Calculated properties

[a mean-field microkinetic model on optB88-vdW//rev-vdW-DF2 (worse than guessing on published processes)] thermal ALD of MoSi2 on Mo/Si-terminated tetragonal MoSi2(110) from MoI4, then SiH3Cl, doses: 10 Pa for 2 s then 100 Pa for 10 s, with 5 s purges (remark: this model missed its lab check; growth from the precursor alone may be false; some by-products' volatility is assumed; unlimited, CVD-like growth from an endless supply of gas): net Mo loading per cycle at T = 400 °C = 1.0 atoms/nm², net Si loading per cycle at T = 400 °C = 2.0 atoms/nm²